| Crystal | Symmetry | System | Theory | Result |
|---|---|---|---|---|
| YScAl2N4 | P2/m | - | GW (G0W0 from r2SCAN) | computed lowest direct bandgap 1.643 eV |
| Sr3CaSe8 | P2 | +0.8% uniaxial strain along [001] | HSE06 | computed lowest direct bandgap 1.461 eV; ΔE vs. the undeformed cell 0.176 meV atom⁻¹; uniaxial tensile stress (negative in compression) 0.233 GPa |
| AuNCO | Cmcm | - | vdW-DF2 | computed lowest direct bandgap 1.715 eV |
| LiInO2 | P3m1 | - | HSE06 | computed lowest direct bandgap 4.027 eV |